## tetragonal C1 Ni1 Si1 Y1 (space group No. 129)
r2SCAN results
average Bader volume of Y: 13.8 Å3
average Bader volume of Ni: 14.0 Å3
average Bader volume of Si: 11.6 Å3
average Bader volume of C: 18.1 Å3

## CrMnPt6 (space group P-6m2)
r2SCAN results
volume per atom: 15.0 Å³ per atom